Calculations on a 2D form of Cd₃ZnI₈ with AM05 yield an ionization energy of 6.0 eV.